Q: What does PBE give for SiO2 (space group P6222)?
A: The effective mass of electrons is 0.52 m₀.
Experimentally, SiO2 (amorphous) has an electron mass of 0.5 m_e (film, tunnelling effective mass, thermally grown thin oxide, Fowler-Nordheim tunnelling).

Q: What does PBE+D3(BJ) give for GaN (space group No. 194)?
A: The computed bandgap is 1.1 eV.
Experiment gives GaN (P63mc) a band gap of 3.39 eV (bulk).